As on Si's site at the coherent twin boundary on (111) in Si (space group Fd-3m) (charge 0, with its carrier, as in a heavily doped crystal, relative to its site in the bulk) was studied in HSE06 on r2SCAN geometries (VASP) (remark: not checked against measurements; the cell has little or no gap), where its segregation energy in a hexagonally stacked layer 1.2 Å from the fault centre equals -0.015 eV and its E_site at d = 2.0 Å from the fault center (cubic layer) equals -0.026 eV. S substituting for Si at the (0001) single Shockley-type stacking fault, (3,1) in Zhdanov notation, in SiC (silicon carbide) (space group P6₃mc, No. 186) (4H, Zhdanov notation read toward the Si face, charge state 0, relative to the same defect on the bulk cubic site) was studied in PBEsol on rescaled r2SCAN geometries (VASP) (remark: not checked against measurements; a lower structure may be missing), where its E_site (cubic stacking, 0.9 Å from the fault midplane toward the anion face) equals -0.073 eV and its site energy ΔE in a hexagonal (h) stacking environment, 1.6 Å from the centre of the planar defect towards the cation-terminated face equals 0.018 eV. Within PBEsol on rescaled r2SCAN geometries (VASP), Cu interstitial at the (111) intrinsic stacking fault in Ge (germanium) (space group Fd3̄m, No. 227) (defect charge +1, most favorable bulk site taken as zero) (remark: not checked against measurements) is found to have a segregation energy at a site with 6 germanium neighbours, 0.0 Å from the fault centre of -0.142 eV. Substitutional Sb solute on the Ga site at a coherent (111) twin boundary in GaAs (gallium(III) arsenide) (space group F4̄3m, No. 216) (rotation twin, q = 0, ΔE = E(defect at twin) − E(defect in bulk)) was studied in HSE06 on r2SCAN geometries (VASP) (remark: not checked against measurements), where its relative energy of the site in a hexagonally stacked layer 1.2 Å from the fault centre towards the anion-terminated face equals -0.074 eV and its segregation energy in a cubic-stacked layer 2.0 Å from the fault centre towards the cation face equals -0.180 eV.